Calculated properties

a-Al$_{2}$O$_{3}$ with OH coverage of 7.2 nm⁻², surface Al atom (bonded to 5 O, and to O of the adsorbate; 2.0 Å below the adsorbate-free surface's top heavy atom) beside intact adsorbed RuCpEt(CO)2, adsorption density 0.90 nm⁻² by HSE06 ΔSCF on r2SCAN+rVV10 geometries (remark: its lab check passed, but had no case like this; one small patch, and a learned potential made the glass; the surface is metastable, as it has a lower form) -> Al 2p3/2 BE shift from the substrate signal 0.87 eV